First-principles data

Si–Si acid hydrolysis of Si(SiH$_3$)$_3$-SiH$_3$ (silicon cluster model, aqueous, with H$_3$O⁺), dissociative mechanism, 3 additional explicit waters, etchant concentration 1 mol/L; PBE0-D3(BJ)/SMD//B3LYP-D4 (remark: this method missed its lab check; probably too high, as the hydronium must stay beside the bond); Gibbs energy of activation at 25 °C taken as the largest increase from the reactants or any preceding minimum: 208.3 kJ mol⁻¹; log10(k$_{Eyring}$/s⁻¹) per bond at 25 °C with 1 mol/L etchant: -23.7
Mg$_3$CdTe$_4$ (space group P$\bar{4}$3m, #215), N dopant on a Te site, chemically ordered alloy; r2SCAN+rVV10; no. of unpaired electrons for defect charge 0: 1; no. of unpaired electrons for defect charge -1: 0.0
a-SiO$_2$ with free OH (reconstructed) + 5.5 HF nm⁻², recoil ejection of SiF2(OH) from the surface, 1.45 nm² cell, 0 K, one simulation of a 14.24 eV kick along the outward normal to the whole SiF$_2$(OH) unit, which is anchored by 1 Si-O bond and whose Si sits 1.40 Å below the top atom; r2SCAN molecular dynamics (remark: a learned potential made the glass); spin magnetic moment within the atom-centered spheres of the SiF$_2$(OH) at 127.3 fs into the trajectory: 0.40 μB; spin magnetic moment within the atom-centered spheres of the SiF$_2$(OH) at 164.8 fs into the trajectory: 0.46 μB; spin magnetic moment within the atom-centered spheres of the SiF$_2$(OH) at 204.96 fs into the trajectory: 0.48 μB
diffusion of the pair of substitutional C and a vacancy on Si sites along the coincidence interface of C54 TiSi2(001) with Si-terminated 3C-SiC(111), surface meshes matched 3:7, azimuthal rotation 10.7°, epitaxial strains in SiC of 1.6% and 1%, Miller indices for a < b < c; DFT (PBEsol) (remark: the same calculation in r2SCAN missed its lab check; an idealized interface); segregation energy relative to the same defect in bulk TiSi$_2$ (negative = favourable): -2.85 eV
reaction MoO2Cl2* + Si* → MoO2Cl* + SiCl* on Si-terminated Mo3Si(110) precovered with 11.8 O per nm², in-plane cell area 1.35 nm²; rev-vdW-DF2 (remark: the layer has a lower arrangement that the search missed; the barrier may be too high, as the path starts above the reactants' lowest state; the surface itself rearranges; the layer rearranges into a higher form than its reference, and a lower one may exist); Mo–Cl distance in the transition state, breaking bond: 2.68 Å; Cl-Si bond length in the transition state (forming bond): 2.58 Å; TS imaginary mode frequency with a frozen slab (absolute value): 103 cm^-1; q$_{ads}$(TS), net Bader charge: -0.91 e; ZPE correction to the forward barrier: -0.03 eV
Ti$_3$SiC$_2$ (space group P6$_3$/mmc, #194), Be dopant on a C site; DFT (r2SCAN) (remark: not checked against measurements); solution energy of Be relative to bulk Be and diamond: 3.85 eV
Ir(CH$_2$CHCH$_2$)$_2$* dissociation into Ir(CH$_2$CHCH$_2$)* and CH$_2$CHCH$_2$* on Ir(100); RPBE//rev-vdW-DF2 (remark: close to its periodic image, so may depend on the cell's size; an earlier saddle may be higher); activation energy from the adsorbed reactant: 0.39 eV
gaseous VCl3(NEt2)⁺, singlet, cation of: trichloro(diethylamido)vanadium; ωB97M-V//ωB97X-D3(BJ) (remark: the ion is at best metastable); E(triplet) − E(singlet): 0.40 eV
OH-terminated 4H-SiC(0001) (one OH per surface Si atom), C atom (in C8H26N4Zr; bonded to 3 H and N; one of 8 alike) of reacted Zr(NMe2)4 (turned into C8H26N4Zr (with H2 from the slab, on O)), coverage 1.02 × 10¹⁴ cm⁻²; HSE06 ΔSCF on r2SCAN+rVV10 geometries (remark: not checked against measurements; an idealized termination; other products may be lower); C 1s chemical shift relative to C bonded to 3 H and N in gaseous tetrakis(dimethylamido)zirconium, averaged over 8 such atoms: -0.51 eV
N dangling bond (two Si back-bonds) carrying added F in the interface region of Si$_3$N$_4$ on polar Al$_{0.25}$Ga$_{0.75}$N, 1.8 Å inside the a-Si$_3$N$_4$ layer, measured from interface 2 with the N-face (000$\bar{1}$) of Al$_{0.25}$Ga$_{0.75}$N; hybrid DFT (HSE06) (remark: one site in one model); net spin magnetic moment in charge state +1: 1 μB; d(F–N), shortest bond of the F atom, q = +1: 1.447 Å; IAO atomic charge of F for the defect in charge state +1: -0.23 e; peak single-atom spin from Hirshfeld population analysis, on N, in the +1 charge state: 0.76 μB
the second transition state in the aqueous cleavage of the Si-O bond of Si(OSiH3)3-OH (a cluster model of SiO2) by water (helped by H2PO4⁻), 3 further explicit waters, etchant at 1 mol/L, associative path; at this point: H transfer; ωB97M-V/SMD//B3LYP-D4; WBI(Si–O_leaving): 0.64; intrinsic atomic orbital partial charge on the central silicon atom: 1.86 e; IAO charge on the leaving O: -0.83 e
individual Fe atom on the (111) surface of Pd; r2SCAN+rVV10 (remark: this method missed its lab check on metal adatoms; the slab's magnetism may be an artefact); energy change on adsorbing an isolated atom on the surface (negative if bound): -4.224 eV